First-principles data

Calculations on Na2Pb3Br8 [C2/m] with r²SCAN+rVV10 yield an E_f of -1.2 eV per atom.

Calculations on Cu2NiTeO6 [I212121] with r²SCAN+U yield an E_f of -1.1 eV per atom.

Calculations on La3AuSi3 [Imm2] with r2SCAN yield a compression modulus of 76 GPa.

Calculations on YRh2Ga2 [I4/mmm] with r2SCAN yield a NN Rh–Ga separation of 2.44 Å and a NN Y–Ga separation of 3.23 Å.

Calculations on AlHBr4 [C2/c] with r²SCAN+rVV10 yield a volume per atom of 28 Å³ per atom.

With r²SCAN shifted to the HSE06 gap+SOC, we obtain for ordered K0.5Na0.5PbBr3 [R3] a long-wavelength refractive index of 2.05, a high-frequency dielectric constant of 4.21, a refractive index at a wavelength of 589 nm of 2.21, a birefringence Δn at long wavelengths of 0.010, a Δn at 589 nm of 0.012 and a photon energy at which the direct absorption coefficient reaches 1 μm⁻¹ of 2.48 eV.

With r2SCAN, we obtain for Yb3AuIn3Ge2 [P-62m] a maximum ρλ over the transport axes of 40.0 ×10⁻¹⁶ Ω m².

With r²SCAN+U, we obtain for ZnTiMo(PO4)3 [R3c] a maximum local spin magnetic moment μ_spin within a sphere of 1.66 μB, a splitting between spin-up and spin-down bands averaged over the top 1 eV of filled states of 0.002 eV, a mean spin splitting ⟨ΔEs⟩ of the empty bands (lowest 1 eV) of 0.002 eV and a relative energy of the lowest-lying non-altermagnetic spin structure (lowest altermagnet taken as zero) of 0.2 meV per magnetic atom.